{"compound": "intermetallic V2RhPt", "space_group": "P4/mmm", "method": "r2SCAN", "lattice constant a [Å]": 2.697, "lattice constant c [Å]": 7.534, "density [g/cm³]": 12.11, "mean distance to the nearest neighbour [Å]": 2.653}
{"compound": "Ca2Cu2Cr2TeS5", "space_group": "Pm", "method": "LDA", "largest spin moment on one atom [μB]": 2.752}
{"compound": "ZrIr2Au", "space_group": "P4/mmm", "system": "-2% uniaxial strain along [001]", "method": "r2SCAN", "mean transverse strain [%]": 0.717}
{"compound": "iron ruthenium boride (Fe2RuB3)", "space_group": "R32", "method": "LDA", "remark": "doubtful: it includes the strain energy of another functional's geometry", "energy of formation [eV/atom]": -0.30}